- intermediate formed when WBr5 undergoes gas-phase ligand exchange with AlH(CH3)2 to yield WHBr4 and Al(CH3)2Br, doublet, with both the old and the new bonds, off the path: ωB97X-V distance between the Al and Br atoms that become bonded in the reaction 2.40 Å, Mayer bond order of the Al–Br bond formed in the reaction 0.71
- BBr3 + AlI3 → BBr2I + AlBrI2 TS (ligand exchange, gas phase), singlet path, step 1 of 2: ωB97X-D3(BJ) distance between the Al and Br atoms that become bonded in the reaction 2.54 Å, Mayer bond order of the Al–Br bond formed in the reaction 0.53